{"compound": "Pt2CoNiCu4Al8", "space_group": "Fmm2, No. 42", "method": "r²SCAN+rVV10", "remark": "doubtful: it includes the strain energy of another functional's geometry", "energy of mixing ΔE_mix (reference states: PtNiCu2Al4 and PtCoCu2Al4, both in space group Pmm2) [meV/atom]": 1.922}